Simulation summary

Mo2Cr3C2 (space group C2/m)
functional: AM05
remark: doubtful: it includes the strain energy of another functional's geometry
formation enthalpy: -0.13 eV/atom

LiNbO3-type lithium metatantalate, +1% uniaxial deformation along [1-100]
functional: PBEsol
strain energy per atom: 0.518 meV atom⁻¹
uniaxial stress σ (positive in tension): 2.009 GPa

FeLa2ScSe6 (space group Fm-3m), cell parameters taken from La2FeAlSe6
functional: r2SCAN
electronic DOS in a window of about ±0.2 eV centered on the Fermi energy: 0.542 states/eV per atom
degree of spin polarisation around EF: -88.69 %

AlFe5 (space group C2/m), nonmagnetic calculation
functional: PBEsol
mass per unit volume: 7.999 g/cm³
mean distance to the closest neighbouring atom: 2.390 Å

TaV6Zr (space group Amm2)
functional: r2SCAN
volume: 15.1 A^3/atom

MgZr2Pt4Zn (space group R3m), R3m order with 50% unlike pairs
functional: HSEsol
theoretical band gap: 0.00 eV

Mn3RuSi4Y2 (space group P-4m2)
functional: PBEsol
unit-cell edge length a: 3.897 Å
unit cell dimension c: 10.18 Å
mass per unit volume: 5.970 g/cm³
mean distance to the closest neighbouring atom: 2.484 Å

AuBi2CuO2S2 (space group P-4m2), cell parameters taken from AgCuBi2O2S2
functional: GW (G0W0@r2SCAN)
theoretical smallest valence-to-conduction band gap at the same k-point: 0.987 eV
median energy of optical transitions: 4.577 eV